Simulation summary

## Mg₂TlAl₂ [P2/m]
TM results
calculated band gap Eg: 0.00 eV

## HgTl₂PbBr₄ [C2/m], (100) biaxial strain, ε = -0.5%
SevenNet-l3i5 (machine-learned potential) results
remark: doubtful: it relaxed to a cell whose proportions differ from the given one's by over 8%
average volume per atom: 38.6 Å3/atom